Calculated properties

Calculations on Si₃₉BC₃₉As (Cm) with DFT-r2SCAN yield a formation energy from the elements of -0.25 eV atom⁻¹. With DFT-r2SCAN, we obtain for Tl13Sb5O2 (P-1) a formation energy from the elements of -0.26 eV atom⁻¹. Calculations on Ni2GaSi (P21/m) with DFT-PBEsol yield a formation energy from the elements of -0.48 eV atom⁻¹. With DFT-r2SCAN, we obtain for Mo₃OS₃ (R-3) a formation energy from the elements of -0.90 eV atom⁻¹. Calculations on AcO (P-3m1) with r²SCAN+rVV10 yield a formation energy from the elements of -2.99 eV atom⁻¹. With r²SCAN+rVV10, we obtain for Rb₄Ag₁₃ (R-3m) a formation energy from the elements of 0.10 eV atom⁻¹. With DFT-r2SCAN, we obtain for NaMo₆Sb₂ (I4/mmm) a formation energy from the elements of -0.04 eV atom⁻¹. With DFT-r2SCAN, we obtain for NiZr₂Te₄ (C2/m) a formation energy from the elements of -0.92 eV atom⁻¹. With r²SCAN+rVV10, we obtain for AlOF (Pnma) a formation energy from the elements of -3.58 eV atom⁻¹. With r²SCAN+rVV10, we obtain for Cd₁₅SnTe₁₆ (I-43m) a formation energy from the elements of -0.47 eV atom⁻¹. With r²SCAN+rVV10, we obtain for LaC₉ (C2/m) a formation energy from the elements of -0.09 eV atom⁻¹. With DFT-r2SCAN, we obtain for CaYPd₆B (F-43m) a formation energy from the elements of -0.80 eV atom⁻¹. Calculations on BaLaCuSe₃ (Pnma) with DFT-r2SCAN yield a formation energy from the elements of -1.87 eV atom⁻¹. With DFT-r2SCAN, we obtain for Ag₂Au₃Sc₅O₁₀ (Cmcm) a formation energy from the elements of -2.47 eV atom⁻¹. With r²SCAN+rVV10, we obtain for NiIrSb₂ (Pnnm) a formation energy from the elements of -0.29 eV atom⁻¹. With DFT-HSE06, we obtain for CaCeV₂O₈ (I-4m2) a formation energy from the elements of -2.92 eV atom⁻¹. With r²SCAN+U, we obtain for Ba4Mn3Hf(PO4)8 (C2/m) a formation energy from the elements of -2.77 eV atom⁻¹. With DFT-r2SCAN, we obtain for Nb₂VS₄ (Pnnm) a formation energy from the elements of -1.36 eV atom⁻¹. Calculations on chair graphane (CH) with r²SCAN+rVV10 yield a formation energy from the elements of -0.12 eV atom⁻¹. Calculations on In2Ti2O7 (Fd-3m) with DFT-PBEsol yield a formation energy from the elements of -2.33 eV atom⁻¹. With DFT-r2SCAN, we obtain for MgPt4P (P4/mmm) a formation energy from the elements of -0.52 eV atom⁻¹. With DFT-r2SCAN, we obtain for Ti₃N₂Cl₂ (R-3m) a formation energy from the elements of -1.83 eV atom⁻¹. Calculations on MgPt₅Zn₂ (I4/mmm) with DFT-r2SCAN yield a formation energy from the elements of -0.60 eV atom⁻¹. With DFT-r2SCAN, we obtain for RuIrGa₃ (I4mm) a formation energy from the elements of -0.38 eV atom⁻¹.